An ultrathin sheet of TaTe$_{2}$ (tantalum ditelluride) (+1.5% in-plane biaxial strain) was studied in LDA, where its lowest zone-center optical phonon frequency (negative if imaginary) equals 96.69 cm-1.
Al$_{2}$PN (P-4m2, No. 115) (at p = 2 GPa) was studied in PBE, where its lowest zone-center optical phonon frequency (negative if imaginary) equals 211.9 cm-1.
In$_{2}$AlAs$_{2}$Sb (P3m1, No. 156) (at p = 1 GPa) was studied in r2SCAN, where its lowest zone-center optical phonon frequency (negative if imaginary) equals 35.88 cm-1.
Nb$_{3}$Si$_{4}$C$_{5}$Ge$_{2}$ (Cm, No. 8) was studied in MACE-MPA-0 (machine-learned potential), where its lowest zone-center optical phonon frequency (negative if imaginary) equals 78.53 cm-1.